Simulation summary

| crystal | space group | system | functional | remark | result | experiment |
|---|---|---|---|---|---|---|
| SnGe3 | P3m1, No. 156 | neutral missing Sn atom (next to 1 Ge and 3 Sn), 36-atom cell, Sn-rich | revTPSS | doubtful: it includes the strain energy of another functional's geometry | defect formation energy -0.16 eV | - |
| Ga2Al2GeO8(001) | C2/m, No. 12 | 7.6 Å film | WC | doubtful: it includes the strain energy of another functional's geometry | surface energy 1.58 J/m² | - |
| CoCu4 | C2/m, No. 12 | - | EAM (force field) | - | bulk modulus 132 GPa | - |
| K3Au3Sb2 | R-3m, No. 166 | substitutional Na on the K site (14-fold site), 1 in 12 | PBEsol | - | lattice constant a 6.134 Å; lattice constant c 21.60 Å; mean distance from the doped site to its 14 nearest neighbours 3.574 Å; change in volume per atom -0.956 % | - |
| Ge2BiSbSe5 | Cm, No. 8 | - | TPSS | doubtful: it includes the strain energy of another functional's geometry | energy of mixing from Ge2Sb2Se5 and Ge2Bi2Se5 in the Cm structure 2.140 meV/atom | - |
| Ge7Si3 | Imm2 | neutral Si vacancy (next to 2 Ge and 2 Si), 30-atom cell | PBEsol | - | mean outward shift of the defect site's first shell of neighbours -0.482 Å; largest shift of a host atom 0.612 Å | - |
| Ta2O5 | Cmmm | - | HSE06 | - | theoretical widest gap near the Fermi level 3.653 eV; theoretical gap between filled and empty levels 3.653 eV | Ta2O5 (phase not stated): band gap 4.2 eV (300 K) |
| In2GaAl2P5 | Cm | - | PBEsol | - | hole mass (harmonic mean over directions) 0.255 m_e; shear modulus (Hill average) 40.73 GPa; Young's modulus (Hill average) 104.0 GPa; Poisson's ratio (Hill average) 0.277; Vickers hardness (empirical estimate) 6.150 GPa | - |